- tetragonal Fr₂HgF₂Cl₂ (#139), (100) surface, 12.4 Å film: HISS calculated energy band gap 4.3 eV
- orthorhombic NiAgIn₂ (#44), (010) surface, 10.8 Å film: DFT-HSE06 (remark: doubtful: the cell's symmetry or starting geometry may have kept it from a lower structure) density of states within about 0.2 eV of the Fermi energy 0.334 states/eV per atom
- BaB2GeO6 (R-3): MACE-MPA-0 (machine-learned potential) heat of formation -2.5 eV atom⁻¹
- monoclinic Ti₃Nb₂C₄ (#12): WC density of states within about 0.4 eV of the Fermi energy 0.357 states/eV per atom
- rhombohedral AcCuF₆ (#166), (11-20) surface, 7.1 Å film: DFT-r2SCAN net magnetization 0.2 μB/atom
- PtPd3In4 (R-3m): DFT-r2SCAN lattice constant a 4.623 angstrom, c 22.72 angstrom
- orthorhombic VGa₂O₄ (#74): DFT-r2SCAN (remark: doubtful: the average over energy may be far from the value at the Fermi level itself, and can even change the other way) density of states within about 0.4 eV of the Fermi energy 0.321 states/eV per atom
- PtAu2Zn (P4mm), Mg substituting for Zn, 1 in 8: DFT (LDA) density of states within about 0.4 eV of the Fermi energy 0.309 states/eV per atom
- trigonal SrBi₂O₆ (#162), Ti(Bi), 1 in 6: DFT-PBEsol substitutional energy -4.6 eV
- MgCu5 (C2/m), (100) surface, 11.6 Å film: HSEsol calculated energy band gap 0.0 eV
- monoclinic Ga₆In₂As₇Sb (#8): DFT-HSE06 heat of formation -0.4 eV atom⁻¹
- BaAu2Si (I41/amd), (110) surface, 5.6 Å film: MS-B86bl vacuum work function 3.5 eV
- monoclinic Mg₅In₂Sn₂ (#12): r²SCAN+SOC density of states within about 0.2 eV of the Fermi energy 0.365 states/eV per atom
- Y2Pt3AlSi4 (P-4m2), neutral Pt vacancy (4-fold site), 30-atom cell, from the pure elements: r²SCAN-L (remark: doubtful: it includes the strain energy of another functional's geometry) formation energy E_f 2.9 eV
- cubic Li₂MgIr (#215), Cd(Mg) (next to 4 Ir, 4 Li and 6 Mg), 1 in 8: DFT-PBEsol substitutional energy 0.4 eV
- Pd5Ni (R32), (10-10) surface, 5.4 Å film: DFT-PBEsol vacuum work function 5.0 eV
- trigonal HfSn₂PtS₈ (#156), Br(S) (site 6 of 8), 1 in 24: PET-OMat-S (machine-learned potential) (remark: doubtful: it includes the strain energy of another functional's geometry) substitutional energy 0.0 eV
- orthorhombic InAl₄Sb₅ (#44): GW (G₀W₀@r²SCAN) strong optical absorption onset E_onset at 10 μm⁻¹ 2.528 eV, R(589 nm) 34.87 %, refractive index at 589 nm 3.882, optical constant k at λ = 589 nm 0.087, refractive index at 193 nm 0.938, optical constant k at λ = 193 nm 2.455
- rhombohedral SrHgO₂ (#166), neutral Va(Hg), 28-atom cell, from the pure elements: DFT-r2SCAN (remark: doubtful: it includes the strain energy of another functional's geometry) formation energy E_f 3.5 eV
- monoclinic Cd₂HgSeTe₂ (#8): DFT-PBEsol lowest zone-center optical phonon frequency (negative if imaginary) 26.82 cm^-1
- rhombohedral Ti₂PtNiSi₂ (#160), neutral Va(Si) (4-fold site), 24-atom cell: DFT-r2SCAN calculated largest gap near EF 0.399 eV, calculated HOMO-LUMO gap 0.000 eV
- monoclinic Pt₂GeSi₂ (#11), (100) surface, 11.9 Å film: DFT-HSE06 (remark: doubtful: it includes the strain energy of another functional's geometry) surface energy σ 1.0 J/m²
- monoclinic HfTa₄Nb₂C₇ (#12), neutral Va(C) (next to 2 Nb and 4 Ta), 28-atom cell: r²SCAN-L density of states within about 0.4 eV of the Fermi energy 0.340 states/eV per atom
- monoclinic CoPdNi₄ (#12): DFT-PBEsol atomic volume 11 Å3/atom